Calculated properties

* ScCu3In2O6 in C2/m, #12, +0.8% biaxial strain in the (001) plane: GGA-PBEsol E(ε) − E(0) 0.790 meV atom⁻¹, mean biaxial stress (tension positive) 1.423 GPa